Simulation summary

compound  symmetry  case  method  remark  result
intermetallic Mn₂Co₃Pt₃  Pmm2  keeping the Mn₂Co₃Ni₃ lattice  r2SCAN  doubtful: it relaxed to a cell whose proportions differ from the given one's by over 8%  density of states N(E) averaged over approximately EF ± 0.2 eV 0.808 states/eV per atom; spin polarisation near the Fermi level -11.82 %; maximum spin magnetic moment on a single atom 3.387 Bohr magnetons
niobium tungsten silicide NbWSi₄  Amm2  +1.5% (010) biaxial strain  PBEsol  -  density of states N(E) averaged over approximately EF ± 0.2 eV 0.608 states/eV per atom
Li2IrGa  F-43m  -  rev-vdW-DF2  -  density of states N(E) averaged over approximately EF ± 0.2 eV 0.295 states/eV per atom; Fermi-surface average of vF 8.133 10⁵ m/s
InCuF2Cl2  P4mm  on the lattice of LuCuF2Cl2  vdW-DF-cx  -  density of states N(E) averaged over approximately EF ± 0.2 eV 0.224 states/eV per atom
L10 VIr  -  +0.75% (001) biaxial strain  PBE  -  density of states N(E) averaged over approximately EF ± 0.2 eV 1.124 states/eV per atom; Fermi-surface average of vF 4.135 10⁵ m/s; E_strain 1.935 meV per atom; average in-plane stress (tensile positive) 2.457 GPa
intermetallic Ba₂Bi  I4/mmm  -  PBE+D4  -  density of states N(E) averaged over approximately EF ± 0.2 eV 0.648 states/eV per atom
VZrCN  R3m  -  PBEsol  -  density of states N(E) averaged over approximately EF ± 0.2 eV 0.436 states/eV per atom; Fermi-surface average of vF 4.103 10⁵ m/s
intermetallic Cu₃Sn  P6₃/mmc  -  r²SCAN+D3(BJ)-ATM  doubtful  density of states N(E) averaged over approximately EF ± 0.2 eV 0.280 states/eV per atom
beta-Bi₂Pd  -  -2.4% (001) biaxial strain  PBEsol  -  density of states N(E) averaged over approximately EF ± 0.2 eV 0.400 states/eV per atom; Fermi-surface average of vF 9.144 10⁵ m/s
strontium titanium chromium oxide Sr₂TiCrO₆  P4/mmm  under biaxial strain of -2.25% in the (001) plane, other dimensions fixed  PBE  -  density of states N(E) averaged over approximately EF ± 0.2 eV 0.286 states/eV per atom; spin polarisation near the Fermi level 97.31 %; maximum spin magnetic moment on a single atom 1.820 Bohr magnetons; E_strain 17.03 meV per atom; average in-plane stress (tensile positive) -10.61 GPa
Co2PdNi3  P3m1  -1.5% biaxial strain in the (0001) plane  LDA  -  density of states N(E) averaged over approximately EF ± 0.2 eV 1.193 states/eV per atom; spin polarisation near the Fermi level -71.06 %; maximum spin magnetic moment on a single atom 1.692 Bohr magnetons
intermetallic WAl₂  P6₂22  keeping the WSi₂ lattice  revTPSS  -  density of states N(E) averaged over approximately EF ± 0.2 eV 0.595 states/eV per atom